DFT results

## LaIr4Sn3Sb9 [R3, rhombohedral], temperature: 300, bands: hse06, carriers: electrons, doping: 19
phonons at Γ and the response to a field (r2SCAN+rVV10) results
DC dielectric constant specified in the AMSET settings: 55.1
effective polar phonon energy: 10 meV

## C29H4 [P-1], carriers: holes
HSE06 with spin-orbit coupling where it matters, averaged at 300 K results
avg. mh* at the HSE06 level: 0.16 m0

## Li3LaTi2Nb2O12 [Pn-3, cubic]
hybrid DFT (HSE06) results
remark: without LO-TO splitting
highest optical phonon frequency at Γ: 865 cm⁻¹

## YRu3B2 [P6/mmm, hexagonal]
r2SCAN+rVV10, from the Fermi surface results
average plasma frequency ωp: 4.48 eV

## GdLuO3 [Ibca, orthorhombic]
DFT (r2SCAN) results
remark: without scattering by spins
κ_lat along the a axis at 300 K from the phonon Boltzmann equation in r2SCAN: 10.76 W/mK
b-axis κl at T = 300 K obtained by solving the BTE with the r²SCAN functional: 10.91 W/mK
lattice thermal conductivity κL in the c direction at 300 K from the phonon BTE with the r2SCAN functional: 10.60 W/mK
directionally averaged lattice thermal conductivity κl at 300 K for a monoisotopic composition (Peierls–Boltzmann equation, r2SCAN): 10.80 W/mK
κL along the highest-κ direction at 300 K (r2SCAN, BTE): 10.91 W/mK

## PbCu2SiSe4 [P3_121, trigonal]
r2SCANh, of the electrons alone, at long wavelengths results
optical index n: 2.899
n_max − n_min: 0.108

## MgB2C2 [Cmce]
DFT (r2SCAN) results
total magnetic moment per atom: 0.0 Bohr magnetons per atom

## Cs4AgCl3 [Pm-3m, cubic]
DFT (r2SCAN) results
theoretical band-gap energy: 2.0 eV